Computed values

MEAM (force field) gives L10 CoNi [P4/mmm] a volume of 11.0 Å³ per atom.
DFT (PBEsol) gives ordered Si₁.₅Ge₁.₅N₄ [Pm, No. 6] a volume of 11.4 Å³ per atom.